First-principles data

Formula, Space group, System, Functional, Remark, Result
Cu1 Sn1 Tm1, P63/mmc, free carriers (electrons), r2SCAN+SOC, "The undoped crystal's own electrons and holes change the coefficient by 10 μV/K or more up to 10²¹ per cm³ at 300 K, up to 10²¹ at 600 K and up to 10²¹ at 900 K, and the second set's often at heavier doping and lower temperature too. Those values hang on the overlap, and on giving electrons and holes the same relaxation time. r2SCAN can close a real gap. In the DFT code and without spin-orbit coupling, HSE06 gives these bands no gap", Seebeck coefficient S at T = 300 K and doping concentration 1e+18 cm⁻³ -2 uV/K; Seebeck coefficient S at T = 300 K and doping concentration 1e+19 cm⁻³ -2 uV/K; Seebeck coefficient S at T = 300 K and doping concentration 1e+20 cm⁻³ -2 uV/K; Seebeck coefficient S at T = 300 K and doping concentration 1e+21 cm⁻³ -1 uV/K
sulvanite-type copper vanadium telluride, -, absolute temperature 600 K, r2SCAN+rVV10, -, cubic anharmonic force as a percentage of the harmonic force at classical thermal displacements 28; percentage contribution of four-phonon processes to the scattering of heat-carrying phonons 20; percentage of κ_lat carried by phonon coherences 2